Calculated properties

Calculations on an I atom (bonded to Si of the surface) of reacted HfI4 (split into HfI2 (on Ni and Si), I (on Ni) and I (on Si)) on clean NiSi(010) slab (Miller indices referred to the Pnma cell with b shortest) (surface coverage 0.89 nm⁻²) with RPBE ΔSCF on r2SCAN+rVV10 geometries (remark: its lab check passed, but had no case like this; the thin slab distorts; the surface is metastable, as it has a lower form; other products may be lower) yield a binding energy of the I 3d5/2 photoemission line (zero at the Fermi level, calibrated using one measured line) of 619.28 eV.
With HSE06 ΔSCF on r2SCAN+rVV10 geometries, we obtain for an I atom (in a molecule with no bond to the surface; bonded to 5 F) of intact adsorbed IF5 on (101) surface of α-cristobalite SiO2 with a single-silanol density of 4.9 nm⁻² (surface coverage 0.61 nm⁻²) (remark: its lab check passed, but had no case like this) an I 3d5/2 binding energy (referenced to the vacuum level of the adsorbate-free surface, calibrated to one measured line) of 632.55 eV.
Calculations on an I atom (in H2ISi; bonded to Si, and to Cu of the surface) of reacted SiH2I2 (split into H2ISi (on Cu and O) and I (on Cu)) on bare Cu2O(111) (coverage 0.81 per nm²) with r2SCAN ΔSCF on r2SCAN+rVV10 geometries (remark: its lab check passed, but had no case like this; another termination may be more stable; the surface is metastable, as it has a lower form; includes a rearrangement of the slab; other products may be lower) yield an I 3d5/2 binding energy (referenced to the vacuum level of the adsorbate-free surface, calibrated to one measured line) of 625.79 eV.
With r2SCAN ΔSCF on r2SCAN+rVV10 geometries, we obtain for an I atom (bonded to Ga of the surface) of reacted SiH2I2 (split into H2ISi (on Ga and N) and I (on Ga)) on clean GaN(10-10) slab (surface coverage 1.01 nm⁻²) (remark: its lab check passed, but had no case like this; other products may be lower) an I 3d5/2 binding energy (referenced to the vacuum level of the adsorbate-free surface, calibrated to one measured line) of 624.48 eV.